## Ag9In5 (P3m1)
DFT (PBE) results
remark: doubtful: it includes the strain energy of another functional's geometry
formation enthalpy: 0.09 eV/atom

## Al3In2N6Y (Cm, No. 8), +1% biaxial strain parallel to (001), zero out-of-plane strain
PET-OMat-S (machine-learned potential) results
total energy per atom referenced to zero strain: 2.772 meV/atom
average in-plane stress (tensile positive): 3.235 GPa

## Al5Ga3Sr2 (P2, No. 3)
PBE+D3(BJ) results
cell volume per atom: 21.2 Å³ per atom

## Sb2S3, sheet
DFT-LDA results
remark: doubtful: the k-points may have missed a band edge, or a crossing of bands
hole conductivity effective mass (directional harmonic mean): 1.931 mₑ

## zinc-blende AlP (F-43m)
DFT (PBEsol) results
remark: without LO-TO splitting
maximum zone-center phonon frequency (no LO-TO splitting): 434 cm⁻¹
lab value: zone-centre TO phonon = 439.4 cm⁻¹ (zincblende, single crystal)

## MoW2 (P-3m1, No. 164), biaxially strained by +0.75% in the (0001) plane
DFT (PBEsol) results
lowest zone-center optical phonon frequency (negative if imaginary): 155.4 cm⁻¹

## CZn2 (Fm-3m, No. 225)
AM05 results
cell volume per atom: 11.3 Å³ per atom

## AsPTa2 (Imm2, No. 44)
PET-OMat-S (machine-learned potential) results
lowest zone-center optical phonon frequency (negative if imaginary): 127.7 cm⁻¹

## Sn2Ge2SeS2Te (Pm), +0.8% uniaxial strain along [001]
PBE0@PBE results
theoretical bandgap: 1.29 eV

## Al2HgSn (Cm, No. 8)
DFT (PBEsol) results
D_calc: 7.410 g cm⁻³
nearest-neighbor distance averaged over all atoms: 2.814 Å
cell length a: 5.607 Å
cell parameter along the b axis: 3.137 Å
c: 9.510 Å
angle between the a and c axes of the conventional cell: 90.64 degrees

## Sc2AlN3 (P-3m1), P3m1 order with 33% unlike pairs
PBE0 results
remark: doubtful: it includes the strain energy of another functional's geometry
relative energy vs. the P-3m1 ordering with 33% heteroatomic pairs: 0.620 meV/atom

## MnCoNi2 (Pmmm), -1% uniaxial strain along [100]
DFT (PBEsol) results
cell volume per atom: 10.6 Å³ per atom